Calculated properties

DFT-PBEsol run on Y2Hf2O7 (space group C2/m), (010) surface, 4.7 Å film finished: mean distance to the nearest neighbour = 1.995 Å, distance between the film's outermost nuclei = 3.289 Å, shortest distance between two atoms = 1.928 Å
DFT-r2SCAN run on BeCdP₄Sn₂ (space group I4̄), (100) face, film 5.7 angstroms in thickness finished: mean distance to the nearest neighbour = 2.293 Å, distance between the film's outermost nuclei = 5.228 Å, shortest distance between two atoms = 2.080 Å
r²SCAN+D3(BJ) run on Ga₄Se₃Te (space group Cm), two-dimensional crystal, 1-layer finished: mean distance to the nearest neighbour = 2.469 Å, height between the outermost atoms = 4.935 Å, lattice constant a = 3.839 Å, lattice constant b = 6.623 Å
DFT-PBE run on Ge₂O₆Ti (space group C2), (001) face, film 11.7 angstroms in thickness finished: mean distance to the nearest neighbour = 1.751 Å, distance between the film's outermost nuclei = 9.502 Å, shortest distance between two atoms = 1.718 Å
DFT-r2SCAN run on chalcopyrite AgInSe2 (space group I-42d), (110) surface, 4.3 Å film finished: mean distance to the nearest neighbour = 2.541 Å, distance between the film's outermost nuclei = 3.199 Å, shortest distance between two atoms = 2.536 Å
DFT-PBEsol run on Cs₂F₆Si (space group Fm3̄m), (110) face, film 9.4 angstroms in thickness finished: mean distance to the nearest neighbour = 2.016 Å, distance between the film's outermost nuclei = 8.509 Å, shortest distance between two atoms = 1.698 Å
DFT-PBE run on C54 Ge₂Ti, (010) face, film 10.8 angstroms in thickness finished: mean distance to the nearest neighbour = 2.626 Å, distance between the film's outermost nuclei = 9.904 Å, shortest distance between two atoms = 2.576 Å
DFT-PBEsol run on AlGa₂P₃ (space group Imm2), (100) face, film 3.9 angstroms in thickness finished: mean distance to the nearest neighbour = 2.285 Å, distance between the film's outermost nuclei = 2.351 Å, shortest distance between two atoms = 2.280 Å